formula & system & functional & remark & ΔE vs. wurtzite film [meV per formula unit] \\
\hline
Zn-Zr co-doped h-BN-like AlN (16.7% Zn, 16.7% Zr of cation sites), constrained to be planar & epitaxial constraint: wurtzite-phase (0001), biaxial strain +2%, single quasirandom configuration, Al32Zn8Zr8N48 & HSE06 on r2SCAN+rVV10 geometries & not checked against measurements & 199.2 \\
layered hexagonal (held flat) GaN with Zn on 16.7% of the cation sites and Hf on 16.7% of the cation sites & clamped to the wurtzite phase's (0001) plane at 0% biaxial strain, one quasi-random Ga32Zn8Hf8N48 cell & r2SCAN+rVV10 & not checked against measurements & 373.6 \\